Computed values

With HSE06, we obtain for tetragonal BiYLa (space group P4/nmm) a mean atomic volume of 32.5 Å³/atom.
With r2SCAN+D3(BJ), we obtain for orthorhombic ordered TlOCl₀.₅Br₀.₅ (space group Pmm2) a mean atomic volume of 22.1 Å³/atom.